DFT results

formula, space group, case, theory, remark, unit-cell edge length b [angstrom]
Au6AgRbS4, Cm, uniaxial strain ε = +1% along [010], DFT-PBE, doubtful, 4.538